{"formula": "monoclinic SrCePuN₃", "sg": "P2₁/m", "xc": "r²SCAN", "saturation magnetic polarisation J_s [T]": 0.57}
{"formula": "YbUSi2O7", "sg": "C2", "xc": "r2SCAN+U", "saturation magnetic polarisation J_s [T]": 0.16, "spin polarization of the density of states at the Fermi level [%]": 100}